[SevenNet-l3i5 (machine-learned potential)] ScCu2AlO4 (C2/m), +1.5% biaxial strain in the (001) plane, other dimensions held: elastic strain energy = 6.396 meV atom⁻¹, average in-plane stress (σxx + σyy)/2 (tensile > 0) = 5.677 GPa
[vdW-DF-C09] Ge5HfN8 (Pm, monoclinic): electron effective mass = 0.24 m_0